DFT results

Crystal & Space group & Case & experiment & Functional & Remark & Calculated E$_{g}$ [eV] \\
\hline
GeO$_{2}$ & I4$_{1}$/amd & - & GeO2 (rutile, P42/mnm): band gap 4.68 eV & GLLB-SC & - & 4.6 \\
Hf3MoN & Pm-3m & - & - & HSE & - & 0.0 \\
Ti3VC2 & R-3m & - & - & HSE & - & 0.0 \\
TaMo & C2/m & - & - & r²SCAN+SOC & - & 0.0 \\
MgCdZn2Se4 & P-42m & - & - & HISS & - & 2.8 \\
TiSe & P$\bar{6}$m2 & on the lattice of TiS & - & HISS+SOC & - & 0.0 \\
SrAu$_{2}$MgSn & I$\bar{4}$m2 & on the lattice of SrAu2ZnSn & - & vdW-DF2 & doubtful: it relaxed to a cell whose proportions differ from the given one's by over 8% & 0.0 \\
CaHfIrAl & F$\bar{4}$3m & - & - & B3PW91 & - & 2.1 \\
CuSiP$_{2}$ & P$\bar{4}$m2 & - & - & HSE & - & 0.0 \\
ordered ZnSe$_{0.5}$Te$_{0.5}$ & P3m1 & at 2 GPa & ZnSe0.5Te0.5 (alloy, F-43m) at ambient pressure: band gap 2.12 eV & GGA-PBEsol & - & 0.6 \\
YRuSi & P4/nmm & - & - & OFR2 & - & 0.0 \\
alpha-NbPd$_{3}$ & - & -1% biaxial strain in the (110) plane & - & HSE & - & 0.0 \\
Na3MnH6 & R-3 & -3.6% biaxial strain in the (11-20) plane & - & HSE & - & 2.4 \\
RuPSe & P2$_{1}$/c & +2.25% biaxial strain in the (001) plane & - & HSE & - & 1.1 \\
LuScNb$_{2}$O$_{8}$ & I$\bar{4}$m2 & - & - & M06-SX & - & 6.0 \\
Pd$_{2}$CuSn$_{4}$ & R$\bar{3}$m & at 2 GPa & - & HISS & - & 0.0 \\
Sc$_{2}$S$_{2}$Te & Immm & +3% biaxial strain in the (100) plane & - & HSE & - & 1.5 \\
ordered Cd$_{0.75}$Zn$_{0.25}$S$_{0.75}$Te$_{0.25}$ & R3m & - & - & r²SCAN+rVV10 & - & 1.2 \\
CsAcSeTe & R3m & -1.6% uniaxial strain along [0001] & - & r²SCAN & - & 2.4 \\
Mo3B4 & Immm & - & - & HSE12s & - & 0.0 \\
LuTiNO2 & I212121 & on the lattice of LaTiNO2 & - & rVV10 & - & 1.3 \\
ordered Cs$_{0.5}$K$_{0.5}$InO & Cm & - & - & HISS & - & 1.4 \\
Ag$_{8}$SF$_{6}$ & R$\bar{3}$ & - & - & r²SCANh+SOC & - & 1.0 \\
In$_{3}$Al$_{3}$P$_{2}$Sb$_{4}$ & P3m1 & - & - & B1WC & - & 0.4 \\